| crystal | space group | system | theory | result |
|---|---|---|---|---|
| VHfTa2N4 | P4mm | with the lattice vectors of Ta2NbVN4 | hybrid DFT (HSE06) | calculated E_gap 0.00 eV |
| Ag4Si | Cmmm | on the lattice of Pd4Si | hybrid DFT (HSE06) | calculated E_gap 0.00 eV |
| V4AlSnC2 | P-6m2 | - | hybrid DFT (HSE06) | mean atomic volume 12.3 Å³/atom |
| AgIn2Sc3Se8 | R3m | - | DD-RSH-CAM+SOC | calculated minimum direct band gap 0.822 eV |
| Au5Rh3Ta4 | Cm | - | PET-OMat-S (machine-learned potential) | Voigt–Reuss–Hill shear modulus 49.14 GPa; isotropic Young's modulus in the Voigt–Reuss–Hill (VRH) scheme 135.8 GPa; maximum zone-centre phonon frequency ω_max of the modelled cell 185.2 cm⁻¹; E_mix (ref. TaRh2 and TaAu2, both Cmcm) 23.16 meV atom⁻¹; Poisson's ratio from the Hill-averaged bulk and shear moduli 0.382; isotropic aggregate VP 3.930 km s⁻¹ |
| Pt5Rh | C2/m | [100] axis strained uniaxially by +1.2% | optPBE-vdW | density of states N(E) averaged over approximately EF ± 0.2 eV 2.001 states/eV per atom; elastic strain energy 1.091 meV atom⁻¹; uniaxial stress (+ tensile, − compressive) 1.877 GPa |
| CaMgSe2 | P4/mmm | -1.5% biaxial strain in the (100) plane, other dimensions held | hybrid DFT (HSE06) | calculated minimum direct band gap 2.322 eV |
| Cu2Pd | C2/m | - | DFT (r2SCAN) | cell parameter a 8.026 Å; lattice parameter b 3.788 Å; c-axis length 5.194 Å; density 10.18 g/cc; mean nearest-neighbor separation 2.560 Å; conventional unit cell angle β 105.2 degrees |